With DFT-r2SCAN, we obtain for interstitial Li at the P core of the 60° perfect dislocation in gallium(III) phosphide (space group F-43m) (Burgers vector 1/2⟨110⟩, line along ⟨110⟩, glide plane (111), core structure: glide set, with a 5/7 ring and a single period, one defect per 15.4 Å of line) a distance from Li to its nearest atom (at the core, charge +1) of 2.46 Å, a Löwdin charge of Li (at the core, charge +1) of 0.74 e, a distance of its best site from the core's centre (charge +1) of 1.4 Å and an excess Voronoi volume of its best site in the clean core (charge +1) of 4.3 %.